| crystal | space group | system | functional | shortest N-B distance [Å] | distance of N from the nearest ideal B site [Å] |
|---|---|---|---|---|---|
| hexagonal HfB$_2$ | #191 | $\mathrm{N_{i}}$, most favorable position, N 2-fold coordinated by B | r²SCAN | 1.37 | 0.90 |